## Np1 Sn3 [P4/mmm]
r2SCAN meta-GGA results
DOS within ~0.4 eV of EF: 0.703 states/eV per atom
largest local spin magnetic moment μ_spin: 3.847 μB
lab value: Np1 Sn3 (Pm-3m): ordered moment 0.28 μB (for Np)